At the SevenNet-l3i5 (machine-learned potential) level, AuCu2Sn (F-43m, cubic) shows a C11 of 83.38 GPa, a C12 of 113.4 GPa and a C44 of -3.74 GPa.
According to DFT (PBE), BeSc2P2S (P-6m2) (remark: doubtful: the cell is unstable against strain in DFT) has a C11 of 89.77 GPa, a C12 of 41.59 GPa, a C13 of 45.85 GPa, a C33 of 184.8 GPa and a C44 of -30.37 GPa.
According to MACE-MPA-0 (machine-learned potential), Li4OS (P-43m, cubic) (remark: doubtful: the cell is unstable against strain in DFT) has a C11 of 39.85 GPa, a C12 of 40.40 GPa and a C44 of -10.29 GPa.
According to MACE-MPA-0+D3(BJ) (machine-learned potential), ordered Na0.5Li0.5Ta0.5Nb0.5Se3 (R3, rhombohedral) has a C11 of 63.60 GPa, a C12 of 32.82 GPa, a C13 of 33.51 GPa, a C33 of 75.84 GPa and a C44 of 0.72 GPa.
At the MACE-MPA-0 (machine-learned potential) level, C3Ge2HfSi4 (P3m1, trigonal) shows a C11 of 216.7 GPa, a C12 of 122.7 GPa, a C13 of 81.92 GPa, a C33 of 257.4 GPa and a C44 of -241.3 GPa.
According to PBEsol+D3(BJ), ordered CaCl1.5Br0.5 (P-6m2, hexagonal) has a C11 of 26.99 GPa, a C12 of 41.44 GPa, a C13 of 1.58 GPa, a C33 of 125.7 GPa and a C44 of 3.08 GPa.
At the GFN1-xTB (tight binding) level, SnC7 (R3) shows a C11 of 233.1 GPa, a C12 of 547.0 GPa, a C13 of 156.2 GPa, a C33 of 919.7 GPa and a C44 of 127.5 GPa.
At the SevenNet-l3i5 (machine-learned potential) level, CuInS2 (R-3m, rhombohedral) shows a C11 of 107.3 GPa, a C12 of 70.94 GPa, a C13 of 59.94 GPa, a C33 of 123.3 GPa and a C44 of -1.70 GPa.
According to PET-OMat-S (machine-learned potential), GdIn (Pm-3m, cubic) (lattice fixed to that of CaIn) has a C11 of 36.32 GPa, a C12 of 43.91 GPa and a C44 of 35.36 GPa.
At the PET-OMAD-S (machine-learned potential) level, PbZnSSe (R3m) shows a C11 of 68.00 GPa, a C12 of 31.17 GPa, a C13 of 17.23 GPa, a C33 of 48.51 GPa and a C44 of -14.88 GPa.
At the DFT (PBE) level, ZrO2 (P42/nmc) (remark: doubtful) shows a C11 of 337.5 GPa.
According to DFT (PBEsol), cubic perovskite HfO3Pb (at 5 GPa) (remark: doubtful) has a C11 of 390.1 GPa.
According to PET-OMAD-S (machine-learned potential), MgRuAs2 (R3m) has a C11 of 54.24 GPa, a C12 of 148.8 GPa, a C13 of 47.07 GPa, a C33 of 52.30 GPa and a C44 of -354.4 GPa.
According to PET-OMat-S (machine-learned potential), AlLiO2 (R-3m, rhombohedral) (remark: doubtful: the cell is unstable against strain in DFT) has a C11 of 275.3 GPa, a C12 of 74.73 GPa, a C13 of 25.90 GPa, a C33 of 411.7 GPa and a C44 of -33.13 GPa.
At the revPBE level, beta-Ti (remark: doubtful: the cell is unstable against strain in DFT) shows a C11 of 88.04 GPa, a C12 of 110.1 GPa and a C44 of 42.39 GPa.
At the MACE-MPA-0 (machine-learned potential) level, Au (Im-3m, cubic) shows a C11 of 132.8 GPa, a C12 of 142.8 GPa and a C44 of 52.03 GPa.
According to PET-MAD-S 1.6 (machine-learned potential), Ag4GaLa2Pb (R-3m, rhombohedral) has a C11 of 58.37 GPa, a C12 of 73.85 GPa, a C13 of 50.23 GPa, a C33 of 94.12 GPa and a C44 of -5.64 GPa.
According to DFT (PBE), CsCl-type NbRu (remark: doubtful: the cell is unstable against strain in DFT) has a C11 of 140.5 GPa, a C12 of 281.0 GPa and a C44 of 71.70 GPa.
According to DFT (PBE), HfSnO4 (P-4m2) (remark: doubtful: the cell is unstable against strain in DFT) has a C11 of 289.0 GPa, a C12 of 232.9 GPa, a C13 of 63.70 GPa, a C33 of 221.4 GPa and a C44 of -179.8 GPa.
According to PET-OMAD-S (machine-learned potential), AuHg (P6_3/mmc, hexagonal) has a C11 of 79.47 GPa, a C12 of 80.51 GPa, a C13 of 67.75 GPa, a C33 of 186.5 GPa and a C44 of 22.24 GPa.
At the SevenNet-l3i5 (machine-learned potential) level, Fe3IrNiPt (P4mm, tetragonal) (remark: not the ground state) shows a C11 of 194.0 GPa, a C12 of 283.6 GPa, a C13 of 126.8 GPa, a C33 of 262.5 GPa and a C44 of 109.8 GPa.
According to EAM (force field), Ag2TaTi (P4/mmm, tetragonal) (remark: doubtful: it relaxed to a cell whose proportions differ from the given one's by over 8%) has a C11 of 255.2 GPa, a C12 of 52.98 GPa, a C13 of 99.83 GPa, a C33 of 161.9 GPa and a C44 of 44.04 GPa.
At the PET-OMat-S (machine-learned potential) level, C2CrLiO6 (R32, rhombohedral) shows a C11 of 146.8 GPa, a C12 of 43.56 GPa, a C13 of 18.93 GPa, a C33 of 118.0 GPa and a C44 of -7.15 GPa.
At the PET-OMAD-S (machine-learned potential) level, SrZrSe3 (P63/mmc) shows a C11 of 66.77 GPa, a C12 of 44.09 GPa, a C13 of 19.43 GPa, a C33 of 77.00 GPa and a C44 of -28.97 GPa.
According to BLYP, IrY (Pm-3m, cubic) (lattice fixed to that of LuIr) (remark: doubtful: differences from other cells or methods may come from unequal k-meshes, smearings or other settings) has a C11 of 97.31 GPa and a C12 of 201.2 GPa.
At the MACE-MPA-0 (machine-learned potential) level, ClISr (F-43m, cubic) (remark: doubtful: the cell is unstable against strain in DFT) shows a C11 of 54.99 GPa, a C12 of 13.48 GPa and a C44 of -11.69 GPa.
At the PET-OMat-S (machine-learned potential) level, CNb2Ti (P6_3/mmc, hexagonal) shows a C11 of 167.9 GPa, a C12 of 231.6 GPa, a C13 of 85.08 GPa, a C33 of 266.4 GPa and a C44 of 25.99 GPa.
At the MACE-MPA-0+D3(BJ) (machine-learned potential) level, CaClMgP (R3m, rhombohedral) shows a C11 of 89.80 GPa, a C12 of 42.09 GPa, a C13 of 23.23 GPa, a C33 of 53.18 GPa and a C44 of 3.58 GPa.
According to DFT (PBEsol), O2Sn (P4_2/nmc, tetragonal) (remark: doubtful: the cell is unstable against strain in DFT) has a C11 of 274.1 GPa, a C12 of 249.6 GPa, a C13 of 75.95 GPa, a C33 of 211.4 GPa and a C44 of -16.21 GPa.
At the PET-OMAD-S (machine-learned potential) level, Al2BGaInN5 (R3m, rhombohedral) shows a C11 of 181.2 GPa, a C12 of 254.6 GPa, a C13 of 92.99 GPa, a C33 of 455.1 GPa and a C44 of 65.25 GPa.
At the MACE-MPA-0 (machine-learned potential) level, CuCdScO3 (P3m1) shows a C11 of 186.5 GPa, a C12 of 85.80 GPa, a C13 of 40.34 GPa, a C33 of 107.0 GPa and a C44 of -15.57 GPa.
At the DFT-LDA level, GaBAsSb (P3m1) (remark: doubtful: the cell is unstable against strain in DFT) shows a C11 of 135.1 GPa, a C12 of 63.77 GPa, a C13 of 40.15 GPa, a C33 of 97.43 GPa and a C44 of -16.53 GPa.